Computed values

formula  symmetry  case  theory  remark  total spin-up minus spin-down population of the Hf atoms [electrons]  total spin-up minus spin-down population of the O atoms [electrons]  total spin-up minus spin-down population of the Ti atoms [electrons]
HfO2  Pca21  Ti on Hf's site, charge +2, spin 1, about C1 symmetry  r2SCAN on HSE06 geometries  a lower, rearranged state exists; the electron may be partly the host's own  -0.05  2.10  -0.05